First-principles data

Calculations on the Nb–O complex (Nb_Zr–O_i) in m-O2Zr (charge -2, spin 1/2, about C1 symmetry, nucleus: Nb with 8 O at 2.04 to 2.39 Å, part of the defect and with the most spin) with r²SCAN on HSE06 geometries (remark: transition-metal guests' couplings missed their lab check; the orbital term is left out, and may be large; in a test radical the isotropic part was over 25% off the all-electron value) yield an axial ⁹³Nb hyperfine coupling b (A∥ = a + 2b) of 87.6 MHz.